{"compound": "Co substituting for Al at the Σ5 (310)[001] symmetric tilt grain boundary in CsCl-type RuAl", "system": "substituting for Al 2.5 Å from the boundary plane, one solute atom per 0.84 nm²", "method": "r²SCAN", "remark": "not checked against measurements", "E_seg relative to a substitutional site in bulk RuAl (negative if bound) [eV]": 0.32}